Simulation summary

r²SCAN gives the (21-30) face of Y6FeBi2 in P-62m a surface energy of 0.90 J/m2.
r2SCAN+rVV10 gives the (1 0 1) face of Tl2Cu2ZrTe4 in C2/m a surface energy of 0.36 J/m2.